{"compound": "cubic copper", "space_group": "Fm-3m", "system": "substitutional-interstitial Si-C pair (Si on the Cu site), supercell of 108 sites, d_pair = 1.84 Å, no host neighbors in common, CN(C–Cu) = 5", "method": "r²SCAN", "shortest carbon-copper distance [Å]": 1.95}